Simulation summary

N12 predicts that a (100) film of LaPtRhGe2 (about 8 Å thick (on the ordered crystal's own axes), with Ir for the outermost Pt) has a work function of 3.58 eV.
DFT (PBEsol) gives the (001) surface of GaInCa3 (space group Cmcm) (10.5 Å thin film) a work function of 3.12 eV.
HSE12 predicts that the (110) surface of NbW2Mo (space group F-43m) (6.7 Å film) has a work function of 4.79 eV.
DFT-LDA predicts that the (110) surface of Ni3Te2Se4 (space group C2/m) (3.6 Å thin film) has a work function of 4.83 eV.
DFT (PBEsol) predicts that the (100) surface of VYGe (space group P4/nmm) (7.7 Å thin film) has a work function of 3.62 eV.
BEEF-vdW predicts that the (110) surface of Zn5Cu4Rh (space group P4/mmm) (6.3 Å thin film) (remark: doubtful: the cells may differ in a second way, such as a distortion that only some of them made, so their differences needn't come from the stated change) has a work function of 4.84 eV.
DFT-LDA predicts that the (10-11) surface of Sn4SbP2 (space group R-3m) (10.5 Å thin film) has a work function of 4.67 eV.
HSE12s predicts that the (110) surface of Cu2NiMo (space group P4mm) (7.3 Å thin film) has a work function of 4.12 eV.
hybrid DFT (HSE06) gives the (101) surface of Nb2Si (space group I4/mcm) (7.8 Å film) a work function of 3.87 eV.
DFT-LDA predicts that the (100) surface of CoMo2B2 (space group Immm) (6.3 Å thin film) has a work function of 4.51 eV.
DFT (r2SCAN) predicts that the (101) surface of In3HfSc2 (space group P4/mmm) (6.1 Å thin film) has a work function of 3.70 eV.
HSEsol+SOC predicts that a (100) film of AuGeTe4 (about 10 Å thick (on the ordered crystal's own axes), with S for the outermost Te) has a work function of 6.07 eV.
DFT (PBEsol) predicts that the (010) surface of TaHf5C6 (space group C2/m) (14.6 Å thin film) has a work function of 3.48 eV.
mBEEF gives the (001) surface of RuLiO3 (space group P21/m) (7.1 Å thin film) a work function of 6.21 eV.
DFT (PBEsol) predicts that the (100) surface of GaIn3ScN5 (space group Imm2) (5.2 Å thin film) (remark: doubtful) has a work function of 4.48 eV.
hybrid DFT (HSE06) predicts that the (001) surface of Co5Ni2 (space group C2/m) (16.2 Å film) (remark: doubtful) has a work function of 4.21 eV.
hybrid DFT (HSE06) gives a (110) surface slab of Zr4NS (thickness ≈ 8 Å, indexed as {100} in the underlying tetragonal cell, Te substituted for the outermost S) a work function of 3.21 eV.
r2SCAN+D3(BJ)-ATM predicts that the (101) surface of In4AuPd (space group P4/mmm) (14.9 Å thin film) has a work function of 4.12 eV.
DFT (PBEsol) gives a (100) surface slab of WHfO4 (thickness ≈ 10 Å, indexed as {110} in the underlying tetragonal cell, Se substituted for the outermost O) a work function of 5.19 eV.
hybrid DFT (HSE06) gives the (010) surface of Rh6Zr5Sc (space group Cmmm) (13.8 Å thin film) a work function of 3.98 eV.
DFT (r2SCAN) predicts that the (001) surface of Au3Pd8 (space group C2/m) (9.7 Å thin film) has a work function of 4.89 eV.
r2SCAN+rVV10+SOC gives the (11-20) surface of SrCuBi (space group P-6m2) (13.6 Å film) a work function of 3.39 eV.
DFT (r2SCAN) gives the (100) surface of RhTiSi (space group Pnma) (9.3 Å thin film) a work function of 3.37 eV.
hybrid DFT (HSE06) gives a (010) surface slab of Al3Au2NiZrSc2 (approximately 12 Å in thickness, {10-10}-oriented in the parent hexagonal frame, copper in place of the outermost gold) a work function of 3.70 eV.